Calculated properties

| formula | system | theory | remark | ΦBn [eV] | p-type Schottky barrier height [eV] |
|---|---|---|---|---|---|
| fluorine interstitial at the PtSi(001)/Si(001) interface | 2D concentration of 0.84×10¹⁴ atoms per cm² | hybrid DFT (HSE06) | another sort of site lies lower; an idealized interface; the same calculation in r2SCAN failed its lab check | 0.93 | 0.22 |